DFT results

According to r2SCAN meta-GGA, Ni3CuSi6 [No. 166] has a calculated bandgap of 0.0 eV.
At the r2SCAN meta-GGA level, Er3Ni6Al2 [No. 229] (remark: 4f levels left out) shows a calculated bandgap of 0.0 eV.
According to HSE06 hybrid DFT, TlS3Br [No. 2] has a calculated bandgap of 2.4 eV.
According to r2SCAN meta-GGA, YbBe2H6 [P-1] has a calculated bandgap of 0.0 eV.